First-principles data

At the r2SCAN+rVV10 level, CsAsSe3 (001) [P2_1, #4] shows a surface energy σ of 0.23 J m-2.

At the r2SCAN+rVV10 level, NbS2ICl (11-1) [P-1, #2] shows a surface energy σ of 0.29 J m-2.

At the DFT (PBEsol) level, the (221) surface of ScNi [Pm-3m] (no spin) shows a surface energy σ of 1.67 J m-2.

According to DFT (r2SCAN), LiSnTe2 (001) [C2/c, #15] has a surface energy σ of 0.23 J m-2.

At the DFT (r2SCAN) level, D03 TaW3 (110) shows a surface energy σ of 3.38 J m-2.

According to DFT (r2SCAN), Sc20O19 (120) [I4/m, #87] has a surface energy σ of 1.10 J m-2.

According to DFT (r2SCAN), Hf2Zn (100) [I4/mmm, #139] has a surface energy σ of 2.12 J m-2.

At the DFT (LDA) level, Ti4ZnGe7 (112) [I-4m2, #119] shows a surface energy σ of 1.64 J m-2.

At the DFT (r2SCAN) level, MgSnAsP (211) [I2_12_12_1, #24] shows a surface energy σ of 0.79 J m-2.

At the DFT (r2SCAN) level, Sc6O5 (20-1) [C2/m, #12] shows a surface energy σ of 1.34 J m-2.

According to RPBE, In5Bi2Te (111) [Cm, #8] has a surface energy σ of 0.17 J m-2.

According to DFT (r2SCAN), tetragonal calcium titanate (211) has a surface energy σ of 1.24 J m-2.